Calculated properties

[r2SCAN] interstitial hydrogen in amorphous InGaZnO4, mean over O sites whose first shell is 1 In + 3 Zn (remark: a learned potential made the glass; not checked against measurements): energy offset from the mean O site, q = +1 = -0.13 eV